Hg substituting for Ag in K2AuAgO4 in Pm (1 in 4) was studied in DFT-PBEsol, where its total magnetic moment per cell equals 1 Bohr magnetons and its highest spin moment of any atom equals 0.237 Bohr magnetons.